First-principles data

crystal & case & theory & remark & reaction energy (each species adsorbed separately) [eV] \\
\hline
the reaction Al(C2H5)(hfac)* → Al(C2H5)* + hfac* on Al-terminated θ-CuAl2(001) & hfac: hexafluoroacetylacetonate & RPBE//rev-vdW-DF2 & this method puts whole depositions too far uphill; the surface itself rearranges & 0.43 \\
SiH$_{2}$Br$_{2}$_ads → SiH$_{2}$Br_ads + Br_ads on silicon-terminated tetragonal WSi$_{2}$(112) & - & r2SCAN+rVV10//rev-vdW-DF2 & not checked against measurements & -1.50 \\
the reaction Ti(CH3CH(CH2)CH3)F3* → Ti(CH3C(CH2)CH3)F3* + H* on Al-terminated γ-TiAl(110) & - & optB88-vdW//rev-vdW-DF2 & this method puts whole depositions too far uphill & 0.18 \\
Ir(c-CCH$_{2}$CH$_{2}$CHCHCH$_{2}$CH$_{2}$CH)* → Ir* + c-CCH$_{2}$CH$_{2}$CHCHCH$_{2}$CH$_{2}$CH* on Ir(111) & - & optB88-vdW//rev-vdW-DF2 & this method puts whole depositions too far uphill & 1.15 \\